crystal & system & method & smallest distance between an nickel atom and any ruthenium atom [Å] & nickel solute charge by Bader partitioning [e] & solute-induced expansion normal to the boundary (relative to the clean boundary) [Å] \\
\hline
Ni at a (112̄3)[11̄00] STGB in hcp Ru & taking the place of ruthenium atoms, 1.21 solute atoms per square nanometre & DFT (r2SCAN) & 2.44 & -0.01 & -0.03 \\